First-principles data

wurtzite Zn0.67Mg0.33O with Ce on 2.08% of the cation sites and compensating vacancies on 2.08% of the cation sites, stress-free, one quasi-random Zn30Mg16CeO48 cell, uniform polarization reversal through the layered hexagonal structure
functional: GGA-PBEsol
remark: the same calculation in r2SCAN+rVV10 missed its lab check; probably an upper bound; real films switch at far lower fields
ideal coercive field from the steepest point of the switching energy profile, forward: 14.7 MV/cm
E<sub>c</sub> (intrinsic, max. path slope, backward): 11.4 MV/cm